Task: estimate the HSE06+D3 result for C₃H₉ClSi (P2₁/m) (under 1 GPa) (remark: doubtful).
Answer: hole mass (harmonic mean over directions) 1.785 m_e

Q: What does DFT-r2SCAN give for MoWPt4Si6 (Pm) (-1% biaxial strain in the (001) plane)?
A: The density of states within about 0.4 eV of the Fermi level is 0.200 states/eV per atom, the energy relative to the unstrained cell is 3.984 meV/atom and the mean in-plane stress, positive in tension is -4.236 GPa.